BaIn2Al2 (space group I4/mmm, #139) | r2SCAN+rVV10 | energy of formation -0.40 eV per atom
MgAgHg (space group I4mm, #107) | r2SCAN meta-GGA | energy of formation -0.17 eV per atom